Compound; Case; Functional; Remark; Result
In2O3 in the Ia-3 structure with 3.12% substitution of In by Sn (9.5×10²⁰ cm⁻³); periodic array of neutral dopants, site beside 6 O, at the undoped r2SCAN lattice, site symmetry -3; r²SCAN; "not checked against measurements; another form is close in energy, and other methods may prefer it"; spin-orbit-induced change in the band-filling energy E_F − E_c of the undoped host at equivalent rigid-band electron doping -0.001 eV
MoSe2 (2H polytype, P63/mmc) containing 5.0×10²⁰ Br atoms per cm³ on 1.56% of its Se lattice sites; layered crystal in bulk form, ordered neutral dopants, lattice vectors from the r2SCAN+rVV10-relaxed undoped crystal; r2SCAN on r2SCAN+rVV10 geometries; not checked against measurements; spin-orbit-induced change in the band-filling energy E_F − E_c of the undoped host at equivalent rigid-band electron doping 0.000 eV
crystalline germanium (Fd-3m) with 3.4×10²⁰ cm⁻³ of antimony impurities occupying 0.781% of the lattice sites; periodic array of neutral dopants, at the undoped r2SCAN lattice, conduction band edge taken at L; r²SCAN; not checked against measurements; spin-orbit-induced change in the band-filling energy E_F − E_c of the undoped host at equivalent rigid-band electron doping 0.000 eV
F-43m phase of SiGe with Bi-for-Ge substitution at 6.25% of the Ge positions (doping level 1.5×10²¹ cm⁻³); ordered alloy, neutral dopants in a periodic supercell, undoped r2SCAN lattice parameters; r²SCAN; not checked against measurements; spin-orbit-induced change in the band-filling energy E_F − E_c of the undoped host at equivalent rigid-band electron doping 0.000 eV
4H-SiC (P63mc) doped with 7.6×10²⁰ cm⁻³ B (1.56% of the Si sublattice); periodic array of neutral dopants, site beside 4 C (hexagonal), at the undoped r2SCAN lattice, site symmetry 3m; r²SCAN; "not checked against measurements; another form is close in energy, and other methods may prefer it"; spin-orbit-induced change in the band-filling energy E_v − E_F of the undoped host at equivalent rigid-band hole doping 0.004 eV
4H-SiC (P63mc) doped with 3.8×10²⁰ cm⁻³ B (0.781% of the Si sublattice); periodic array of neutral dopants, site beside 4 C (hexagonal), at the undoped r2SCAN lattice, site symmetry 3m; r²SCAN; "not checked against measurements; another form is close in energy, and other methods may prefer it"; spin-orbit-induced change in the band-filling energy E_v − E_F of the undoped host at equivalent rigid-band hole doping 0.004 eV
Si3Ge:Ga (P-4m2, [Ga] = 7.5×10²⁰ cm⁻³, 2.08% of Si sites); ordered alloy, periodic array of neutral dopants, site beside 2 Si and 2 Ge, at the undoped r2SCAN lattice, site symmetry mm2; r²SCAN; "not checked against measurements; another form is close in energy, and other methods may prefer it"; spin-orbit-induced change in the band-filling energy E_v − E_F of the undoped host at equivalent rigid-band hole doping 0.036 eV
4H-SiC (P63mc) doped with 7.6×10²⁰ cm⁻³ As (1.56% of the C sublattice); periodic array of neutral dopants, site beside 4 Si (hexagonal), at the undoped r2SCAN lattice, site symmetry 3m; r²SCAN; "not checked against measurements; another form is close in energy, and other methods may prefer it"; spin-orbit-induced change in the band-filling energy E_F − E_c of the undoped host at equivalent rigid-band electron doping 0.000 eV